| Crystal | Space group | Method | Remark | Energy of mixing from SiO2 and GeO2 in the P6222 structure [meV/atom] |
|---|---|---|---|---|
| Si2GeO6 | C222 | PBE | doubtful: it includes the strain energy of another functional's geometry | 5.526 |